We ran HSE06 on r²SCAN geometries on a Zn atom (bonded to 3 O; to 4 O without the defect; 2.12 Å from the defect) at an O vacancy (charge 0; the missing O was bonded to 1 In and 2 Zn; nearest metals Zn at 1.6 Å, In at 1.8 Å, Zn at 2.1 Å, Zn at 3.8 Å and In at 4.0 Å) in amorphous InGaZnO4 of low density (5.24 g/cm³) (remark: such values missed their lab check; a learned potential made the glass) and found that its C_Q(⁶⁷Zn) is 34.8 MHz.